Simulation summary

With r2SCAN+D4, we obtain for the SiSe (010) surface (Cmcm, no. 63) a valence band maximum below the vacuum level of 4.59 eV. Calculations on the MgIn2SnAs4 (102) surface (I-42m, no. 121) with r2SCAN+rVV10 yield a valence band maximum below the vacuum level of 5.18 eV. With r2SCAN+D4, we obtain for the Bi2Ge2Se5 (0001) surface (P-3m1, no. 164) a valence band maximum below the vacuum level of 5.68 eV. Calculations on the As2SO6 (001) surface (P21212, no. 18) with r2SCAN+D4 yield a valence band maximum below the vacuum level of 7.42 eV. With r2SCAN, we obtain for the (011) surface of LiLa2RuO6 (P21/c) a valence band maximum below the vacuum level of 4.43 eV. Calculations on the Li2NiO3 (131) surface (C2/m, no. 12) (NSP calculation) with r2SCAN+U yield a valence band maximum below the vacuum level of 6.01 eV. Calculations on the Sc2Zr2O7 (111) surface (C2/m, no. 12) with r2SCAN yield a valence band maximum below the vacuum level of 6.32 eV. With r2SCAN, we obtain for the Ag2SO3 (102) surface (P21/c, no. 14) a valence band maximum below the vacuum level of 5.89 eV. Calculations on the ordered Ga0.5Al0.5Sb (11-20) surface (R3m, no. 160) with r2SCAN yield a valence band maximum below the vacuum level of 4.89 eV. With r2SCAN, we obtain for the CdInSbTe (010) surface (Pmn21, no. 31) a valence band maximum below the vacuum level of 4.92 eV. With r2SCAN+rVV10, we obtain for the GaSbSe3 (001) surface (Pnma, no. 62) a valence band maximum below the vacuum level of 5.41 eV. With r2SCAN+rVV10, we obtain for the Bi2S3 (100) surface (Pnma, no. 62) a valence band maximum below the vacuum level of 5.79 eV. With r2SCAN, we obtain for the MgZn2S3 (100) surface (Cmc21, no. 36) a valence band maximum below the vacuum level of 6.77 eV. With r2SCAN, we obtain for the cubic double perovskite Sr2AlNbO6 (311) surface a valence band maximum below the vacuum level of 5.16 eV. With r2SCAN+rVV10, we obtain for the X2-Sc2SiO5 (10-1) surface (C2/c, no. 15) a valence band maximum below the vacuum level of 7.61 eV. Calculations on the (10-10) surface of Sc2O2S (P63/mmc) with r2SCAN+rVV10 yield a valence band maximum below the vacuum level of 6.01 eV. With r2SCAN+rVV10, we obtain for the ordered Hg0.5Zn0.5SnSb2 (100) surface (I-4, no. 82) a valence band maximum below the vacuum level of 4.94 eV. With r2SCAN+rVV10, we obtain for the Cs2SiSe2S (11-1) surface (C2/m, no. 12) a valence band maximum below the vacuum level of 4.17 eV. With r2SCAN, we obtain for the Rb2WO4 (013) surface (Pnma, no. 62) a valence band maximum below the vacuum level of 6.47 eV. Calculations on the (001) surface of RbTlHfSe3 (P21/m) with r2SCAN+rVV10 yield a valence band maximum below the vacuum level of 4.86 eV. Calculations on the RbAuTe2 (100) surface (P4/mbm, no. 127) with r2SCAN+rVV10 yield a valence band maximum below the vacuum level of 5.18 eV. With r2SCAN, we obtain for the SnAs4O12 (110) surface (Pbcn, no. 60) a valence band maximum below the vacuum level of 7.93 eV. With r2SCAN, we obtain for the palmierite-type Ba3Nb2O8 (10-11) surface (R-3m, no. 166) a valence band maximum below the vacuum level of 4.73 eV. With r2SCAN+rVV10, we obtain for the LiAsF6·H2O (121) surface (Imma, no. 74) a valence band maximum below the vacuum level of 8.45 eV. Calculations on the perovskite PrGaO3 (121) surface with r2SCAN (remark: 4f levels left out) yield a valence band maximum below the vacuum level of 6.56 eV. With r2SCAN, we obtain for the (101) surface of Li2CdCl4 (Imma) a valence band maximum below the vacuum level of 7.18 eV. Calculations on the MgCd2S3 (100) surface (Cmc21, no. 36) with r2SCAN yield a valence band maximum below the vacuum level of 6.63 eV. With r2SCAN, we obtain for the LaCu3S3 (11-23) surface (R-3, no. 148) a valence band maximum below the vacuum level of 3.99 eV. Calculations on the (001) surface of stannite Cu2CdSnSe4 (I-42m) with r2SCAN+rVV10 yield a valence band maximum below the vacuum level of 5.03 eV. Calculations on the CaTe3O8 (100) surface (C2/c, no. 15) with r2SCAN yield a valence band maximum below the vacuum level of 6.28 eV. With r2SCAN+rVV10, we obtain for the ordered ZnTe0.2Se0.8 (11-20) surface (P3m1, no. 156) a valence band maximum below the vacuum level of 5.52 eV. With r2SCAN+rVV10, we obtain for the (110) surface of HgCd2Se2S (Cmc21) a valence band maximum below the vacuum level of 5.97 eV.